Computed values

When Ba₂CoSn (No. 160) is calculated with DFT (PBEsol), the aggregate compressional wave velocity V_P is 2.076 km/s, the v_t (polycrystal) is 0.942 km/s and the Debye temperature (elastic) is 93.86 K.